Calculated properties

B2 Ru3 Th1 in P6/mmm, no. 191 by DFT (r2SCAN) => total magnetic moment per atom 0.00 μ_B/atom
Hf1 Ni1 Se4 in P2/m, no. 10 by r2SCAN+rVV10 => total magnetic moment per atom 0.04 μ_B/atom
NiSc3O6 in P-3m1 by r2SCAN+U (remark: the magnetic order is undecided) => total magnetic moment per atom 0.10 μ_B/atom
Ca1 Ru1 Sb2 Te6 in Pm, no. 6 by DFT (r2SCAN) => total magnetic moment per atom 0.00 μ_B/atom
Hf3TiN5 in C2/m by DFT (r2SCAN) => total magnetic moment per atom 0.00 μ_B/atom
Li2ReI6 in P-31m by DFT (r2SCAN) => total magnetic moment per atom 0.00 μ_B/atom
Y2BeAl2O7 in P-421m by DFT (r2SCAN) => total magnetic moment per atom 0.00 μ_B/atom
Si2Se3 in Cm by r2SCAN+rVV10 => total magnetic moment per atom 0.00 μ_B/atom